Calculated properties

At the r2SCAN+rVV10 level, the Cs$_{12}$Ag$_{5}$BiCuTa$_{5}$Te$_{20}$Se$_{4}$(0 0 1) surface (space group F222, no. 22) shows a surface formation energy of 0.17 J m⁻².
According to DFT (PBEsol), the Ta$_{17}$Zn$_{5}$(0 0 1) surface (space group P2/m, no. 10) has a surface formation energy of 1.36 J m⁻².
At the DFT (r2SCAN) level, the (001) surface of chalcopyrite Ga2AsP (space group I-42d) shows a surface formation energy of 1.10 J m⁻².
At the DFT (r2SCAN) level, the CrSn$_{6}$Ge$_{6}$Te$_{13}$(10$\bar{1}$1) surface (space group R3, no. 146) shows a surface formation energy of 0.24 J m⁻².
At the r2SCAN+rVV10 level, the BaAg$_{2}$GeS$_{4}$(1 0 0) surface (space group Ama2, no. 40) shows a surface formation energy of 0.60 J m⁻².
At the DFT (r2SCAN) level, the Ba$_{6}$Cu$_{4}$Sc$_{3}$InO$_{10}$Se$_{4}$(1 1 3) surface (space group Amm2, no. 38) shows a surface formation energy of 0.80 J m⁻².
At the DFT (r2SCAN) level, the TlSr$_{16}$Bi$_{8}$Sc$_{6}$RhO$_{48}$(0 0 1) surface (space group P$\bar{1}$, no. 2) (remark: may be polar) shows a surface formation energy of 1.15 J m⁻².
At the DFT (r2SCAN) level, the (100) surface of GeS2 (space group I-42d) shows a surface formation energy of 0.25 J m⁻².
At the r2SCAN+rVV10 level, the chalcopyrite copper indium sulfide(1 1 1) surface (remark: may be polar) shows a surface formation energy of 0.77 J m⁻².
According to DFT (r2SCAN), the VAl$_{2}$Ge(1 1 1) surface (space group I4/mmm, no. 139) has a surface formation energy of 1.21 J m⁻².
At the DFT (r2SCAN) level, the LiNi$_{5}$Sn$_{3}$(5 1 0) surface (space group Cmcm, no. 63) (spin polarisation off) (remark: perhaps lowered by a distortion) shows a surface formation energy of 0.94 J m⁻².
According to DFT (PBEsol), the ZrGaAl$_{2}$(1 1 1) surface (space group P4/mmm, no. 123) has a surface formation energy of 1.00 J m⁻².
At the r2SCAN+rVV10 level, the Tb$_{5}$Ag$_{2}$Sb(2 1 3) surface (space group I4/mcm, no. 140) shows a surface formation energy of 1.28 J m⁻².
According to DFT (r2SCAN), the Ni$_{4}$GeAs(0 1 2) surface (space group Pnma, no. 62) (spin polarisation off) has a surface formation energy of 1.26 J m⁻².
At the r2SCAN+rVV10 level, the (100) surface of MgBeSe2 (space group Pna21) shows a surface formation energy of 0.58 J m⁻².
According to DFT (r2SCAN), the Cu$_{3}$AsSe$_{2}$S$_{2}$(2 1 0) surface (space group C2, no. 5) has a surface formation energy of 0.31 J m⁻².
According to DFT (r2SCAN), the OsIrSiP$_{7}$(1 1 $\bar{1}$) surface (space group P2$_{1}$, no. 4) (remark: may be polar) has a surface formation energy of 1.58 J m⁻².
According to r2SCAN+rVV10, the TbMgAlTe$_{4}$(1 1 1) surface (space group Pnma, no. 62) (remark: may be polar) has a surface formation energy of 0.61 J m⁻².
At the DFT (r2SCAN) level, the (0001) surface of Sc2TaSn2N2 (space group P-6m2) shows a surface formation energy of 0.62 J m⁻².
At the DFT (r2SCAN) level, the (02$\bar{2}$1) face of bismuth(III) oxide (Bi$_{2}$O$_{3}$) (space group R3, no. 146) shows a surface formation energy of 0.46 J m⁻².
At the r2SCAN+rVV10 level, the MnTh$_{2}$N$_{3}$(0 0 1) surface (space group Immm, no. 71) shows a surface formation energy of 1.73 J m⁻².
At the DFT (r2SCAN) level, the NaHf$_{2}$N$_{3}$(0001) surface (space group P$\bar{3}$m1, no. 164) (remark: may be polar) shows a surface formation energy of 2.07 J m⁻².
According to DFT (r2SCAN), the SrB$_{3}$C$_{3}$ clathrate(2 1 1) surface has a surface formation energy of 0.95 J m⁻².
At the DFT (r2SCAN) level, the Y$_{2}$Ge$_{5}$(1 1 6) surface (space group Immm, no. 71) (remark: perhaps lowered by a distortion) shows a surface formation energy of 0.92 J m⁻².
According to DFT (r2SCAN), the MgBe$_{2}$(PO$_{4}$)$_{2}$(01$\bar{1}$1) surface (space group P$\bar{3}$, no. 147) has a surface formation energy of 0.63 J m⁻².
According to DFT (r2SCAN), the KCuHfS$_{3}$(1 3 0) surface (space group Cmcm, no. 63) has a surface formation energy of 0.43 J m⁻².
At the DFT (r2SCAN) level, the ScTaAl$_{2}$(1 0 2) surface (space group P4/mmm, no. 123) shows a surface formation energy of 1.65 J m⁻².
According to DFT (r2SCAN), the (001) surface of Sc2Hf2ZrGe3 (space group Cmcm) has a surface formation energy of 1.60 J m⁻².
According to DFT (r2SCAN), the Sc$_{4}$Mg$_{2}$HfTaAs$_{8}$(0 1 0) surface (space group Cmmm, no. 65) has a surface formation energy of 0.69 J m⁻².
At the DFT (r2SCAN) level, the (011) surface of Li18Cd11Sn9SbHS39 (space group P1) (remark: perhaps lowered by a distortion) shows a surface formation energy of 0.38 J m⁻².
At the DFT (PBEsol) level, the Ta$_{4}$CN$_{3}$(10$\bar{1}$2) surface (space group P6$_{3}$/mmc, no. 194) shows a surface formation energy of 3.00 J m⁻².
At the DFT (r2SCAN) level, the LiCd$_{2}$AlTe$_{4}$(1 0 2) surface (space group I$\bar{4}$, no. 82) (remark: may be polar) shows a surface formation energy of 0.42 J m⁻².